First-principles data

| compound | space group | case | theory | remark | ⁷³Ge isotropic HF parameter a [MHz] | ⁷³Ge anisotropic hf coupling A_aniso (A∥ = A_iso + 2A_aniso) [MHz] |
|---|---|---|---|---|---|---|
| diamond-cubic Ge | Fd-3m | Pt on Ge's site, at the measured lattice, charge -1, spin 1/2, about Cs symmetry, nucleus: Ge with 4 Ge at 2.45 to 2.49 Å, 3.85 Å from the atom with the most spin, mean of 2 alike | HSE06 | sensitive to the k-mesh; rough, as it's sensitive to the k-mesh; the isotropic part lacks core polarization | -11.8 | -1.04 |
| alpha-quartz GeO₂ | P3₁21, trigonal | Al(Ge) defect, charge +1, spin 1, about C2 symmetry, nucleus: Ge with 4 O at 1.73 to 1.76 Å, 4.02 Å from the atom with the most spin, mean of 2 alike | DD-PBE0 on HSE06 geometries | the isotropic part lacks core polarization | 0.49 | -0.04 |
| C-type Y₂O₃ | - | Ge(Y)-V(O), charge 0, spin 1/2, on the Y site with 6 O at a mean 2.28 Å, about C1 symmetry, nucleus: Ge with 2 O at 1.92 Å, part of the defect and with the most spin | PBEsol on HSE06 geometries | this charge is never the stable one; the isotropic part lacks core polarization | -197 | -15.0 |
| zinc-blende Si₀.₅Ge₀.₅ | - | vanadium in an interstitial position, an ordered alloy, charge +1, spin 2, about Td symmetry, nucleus: Ge with 4 Si at 2.38 to 2.40 Å, 4.89 Å from the atom with the most spin, mean of 4 alike | DD-PBE0 on HSE06 geometries | the ground state is unsure; a mean over unlike nuclei or directions; the isotropic part lacks core polarization | -3.20 | -0.18 |
| A-type La₂O₃ | - | F(O)-Ge(La), charge -1, spin 1/2, on the O site with 4 La at a mean 2.39 Å, about C1 symmetry, nucleus: Ge with 2 O at 1.93 to 1.99 Å and 1 La at 3.24 Å, part of the defect and with the most spin | DD-PBE0 on HSE06 geometries | this charge is never the stable one; the isotropic part lacks core polarization | 44.5 | -26.3 |
| β-Ga₂O₃ | C2/m, monoclinic | Be(Ga)-Ge(Ga), charge +1, spin 1/2, on the Ga site with 4 O at a mean 1.84 Å and the Ga site with 4 O at a mean 1.84 Å, about C1 symmetry, nucleus: Ge with 4 O at 1.76 to 1.78 Å, part of the defect, 3.35 Å from the atom with the most spin | PBEsol on HSE06 geometries | the isotropic part lacks core polarization | 0.48 | -0.04 |
| α-Al₂O₃ | - | C(Al)-Ge(Al), charge +1, spin 1/2, about C3 symmetry, nucleus: Ge with 6 O at 1.85 to 1.93 Å, part of the defect, 3.6 Å from the atom with the most spin | PBEsol on HSE06 geometries | the isotropic part lacks core polarization | -1.13 | -0.05 |